DFT results

According to HISS, Ge5S2Se3 (R-3m) (remark: doubtful) has a directionally averaged hole effective mass (harmonic mean) of 0.044 m₀. According to GLLB-SC, monoclinic Sr$_{2}$CdPbS$_{4}$ (P2/m) (remark: doubtful) has a directionally averaged hole effective mass (harmonic mean) of 0.668 m₀. At the HISS level, monoclinic LiCdAlTe$_{3}$ (Cm) (remark: doubtful) shows a directionally averaged hole effective mass (harmonic mean) of 0.440 m₀. At the optB86b-vdW level, orthorhombic Zn$_{4}$SSe$_{2}$Te (Pmm2) shows a directionally averaged hole effective mass (harmonic mean) of 0.237 m₀.